Simulation summary

When Hf5TaOs4 in P4/mmm is calculated with r2SCAN meta-GGA, the ΔH_f is -0.6 eV atom⁻¹.

When In4GeS3 in I4/mmm, #139 is calculated with r2SCAN meta-GGA, the ΔH_f is -0.4 eV atom⁻¹.